First-principles data

Compound & Symmetry & Case & Method & Remark & Result \\
\hline
Zr$_2$Ti$_2$Ag & No. 67 & m/n superlattice, m = 2, n = 2 & HSEsol & - & volume 19.1 Å³ per atom \\
LaYAl$_2$O$_6$ & No. 123 & m/n superlattice, m = 1, n = 1 & GW (G0W0 from HSE06) & - & median energy of the optical transitions 11.23 eV \\
ordered ZrSnS$_{2.5}$SeTe$_{0.5}$ & No. 156 & m/n superlattice, m = 4, n = 4 & BEEF-vdW & doubtful: it includes the strain energy of another functional's geometry & formation energy -0.88 eV per atom \\
GeInBiSe & No. 156 & - & RPA@r2SCAN & - & formation energy -0.21 eV per atom \\
AsPTe$_2$S$_4$ & No. 1 & m/n superlattice, m = 2, n = 2 & HSE06 hybrid DFT & - & theoretical band gap 1.63 eV \\
LaScPd2InGa & P2/c & 2 + 2 superlattice & r2SCAN meta-GGA & - & density 7.558 g/cm³; mean distance to the nearest neighbour 2.749 Å; lattice constant a 7.013 Å; lattice constant b 9.213 Å; lattice constant c 7.906 Å; β of the conventional cell 90.45 ° \\
LaZrCo$_2$Ge$_2$ & No. 164 & - & GGA-PBEsol & - & formation energy -0.70 eV per atom \\
ordered CdS$_{0.25}$Se$_{0.25}$Te$_{0.5}$ & No. 82 & - & HSE06 hybrid DFT & - & theoretical band gap 1.50 eV \\
BaAgS2 & Cmcm & - & HSE12+SOC & - & theoretical band gap 0.00 eV \\
FeCo$_4$Pd$_3$ & No. 139 & - & r2SCAN meta-GGA & - & net magnetic moment 1.44 μB per atom \\
NpAlGa & No. 191 & m/n superlattice, m = 1, n = 1 & MACE-MPA-0 (machine-learned potential) & - & formation energy -0.17 eV per atom \\
FeCoC & P21212 & 2 + 2 superlattice & PET-OMat-S (machine-learned potential) & - & volume 9.3 Å³ per atom \\
CoPdMnNi & No. 160 & m/n superlattice, m = 1, n = 1 & SevenNet-l3i5 (machine-learned potential) & - & bulk modulus 154 GPa \\
Au$_2$Ga & No. 139 & - & GGA-PBEsol & - & density 15.38 g/cm³; mean distance to the nearest neighbour 2.775 Å \\
IrRh$_2$Ga$_3$ & No. 123 & - & r2SCAN+SOC & doubtful: it includes the strain energy of another functional's geometry & formation energy -0.62 eV per atom \\
ZrTaSiGe$_3$ & No. 25 & m/n superlattice, m = 1, n = 1 & WC & - & theoretical band gap 0.00 eV \\
Y$_2$BiO$_2$ & No. 139 & - & LAK & - & density of states within about 0.4 eV of the Fermi level 0.119 states/eV per atom \\
AlGaSnBi2 & P4/nmm & 1 + 1 superlattice & PET-OMAD-S (machine-learned potential) & - & volume 25.8 Å³ per atom \\
ordered Mg$_{0.75}$Zn$_{0.25}$Se$_{0.25}$S$_{0.25}$Te$_{0.5}$ & No. 25 & m/n superlattice, m = 1, n = 1 & HSE06 hybrid DFT & - & formation energy -1.11 eV per atom \\
V$_2$IrRh & No. 65 & m/n superlattice, m = 1, n = 1 & GGA-PBEsol & - & volume 13.3 Å³ per atom \\
Y$_2$Ir$_2$AlGa$_2$ & No. 8 & - & GGA-PBEsol & - & formation energy -0.81 eV per atom \\
ordered In$_{0.5}$Ga$_{0.5}$P$_{0.5}$Sb$_{0.5}$ & No. 17 & - & HSE12 & - & median energy of the optical transitions 4.349 eV \\
HfTiO & P2/c & 2 + 2 superlattice & SevenNet-0 (machine-learned potential) & - & bulk modulus 231 GPa \\
BaSe$_2$Te & No. 113 & - & MACE-MPA-0 (machine-learned potential) & - & formation energy -1.04 eV per atom \\